[r2SCAN+rVV10] layered hexagonal phase of AlN containing zinc at 8.33% and hafnium at 8.33% of the cation sites, constrained to stay flat, clamped to the wurtzite phase's (0001) plane at -1% biaxial strain, one quasi-random Al40Zn4Hf4N48 cell: effective coordination number of N = 3.3, mean bond length of N = 1.826 Å
[optB88-vdW//rev-vdW-DF2] Ni(CH2CHCH2)2_ads + H_ads → Ni(CH2CHCH2)_ads + CH3CHCH2_ads on mixed Al/Ni-terminated NiAl(110) pre-covered with 10.7 H per nm², 0.94 nm² cell (remark: the same calculation in rev-vdW-DF2 missed its lab check on clean surfaces' barriers; the layer rearranges into a higher form than its reference, and a lower one may exist; the clean surface was searched harder than the layer): energy of the transition state less that on the clean surface, both relative to the gas = 0.77 eV
[r2SCAN meta-GGA] a-InZnO (In:Zn = 1:5), O atom (bonded to 1 In and 3 Zn; 2.80 Å from the defect) at an O vacancy (charge +2; the missing O was bonded to 3 In and 1 Zn; nearest metals In at 2.3 Å, In at 2.4 Å, In at 2.7 Å, Zn at 2.8 Å and Zn at 3.2 Å) (remark: not checked against measurements; a learned potential made the glass; without the cell's charged background, about 0.2 eV higher per unit of positive charge; with the core hole its sign may differ): initial-state O 1s binding-energy shift (relative to its element's mean in the defect-free film) = 0.41 eV, initial-state O 1s binding-energy shift (relative to the same atom without the defect) = 0.28 eV
[TASK on r2SCAN geometries] InP (F-43m) with Tl on 1.56% of the In sites (3.1×10²⁰ cm⁻³), periodic array of neutral dopants, at the undoped r2SCAN+rVV10 lattice, no spin-orbit coupling (remark: the same calculation in HSE06 missed its lab check): theoretical change in the band gap on doping (between the host-like band edges) = -0.058 eV
[PW6B95-D3(BJ)//ωB97X-D3(BJ)] the reactant complex of the gas-phase protolysis In(CH3)(NH2)2 + NH3 → In(NH2)3 + CH4, singlet (remark: not checked against measurements): enthalpy at 298 K relative to the separated reactants = -58.8 kJ/mol
[HSE06 hybrid DFT] Au on Si's site with added H near the interface of SiO2 on Si0.75Ge0.25(001) strained to Si, 3.6 Å into the Si0.75Ge0.25 from interface 1 (remark: one site in one model; not checked against measurements): binding energy (positive if bound) relative to a free H atom (Fermi level at the CBM of Si0.75Ge0.25) = 1.90 eV
[DD-PBE0 on HSE06 geometries] corundum (alumina), C-C pair (C_O–C_O), charge 0, spin 1, about C1 symmetry, nucleus: Al with 5 O at 1.86 to 2.06 Å, 3.28 Å from the atom with the most spin (remark: the isotropic part lacks core polarization): isotropic ²⁷Al hyperfine coupling a = 29.8 MHz, axial ²⁷Al hyperfine coupling b (A∥ = a + 2b) = 4.11 MHz
[DFT (PBEsol)] a-HfO2 (6.7 OH/nm²), band of the bend of OH bonded to two Hf (the higher in wavenumber of 2 such; one mode per cell) at the reacting site after the step O-H* + SiMe3(NMe2) → O-SiMe3* + HNMe2, 1.2 nm² cell (remark: such values missed their lab check in r2SCAN+rVV10; one small patch, and a learned potential made the glass; the product may have lower forms): harmonic wavenumber = 967 cm-1